Simulation summary

Si2H6 adsorbed on the fluorinated wurtzite ZnO(10-10) surface with a surface F density of 11.9 nm⁻², molecular adsorbate, areal density 0.75 nm⁻²
functional: r2SCAN+rVV10
remark: the surface is metastable, as it has a lower form; at best metastable, as a reacted form is lower in r2SCAN+rVV10
d_min(H_ads-Zn_surf): 2.11 Å
largest change in d(Si–H) from the free to the adsorbed molecule: 0.025 Å
largest change in Si-Si bond length on adsorption: 0.005 Å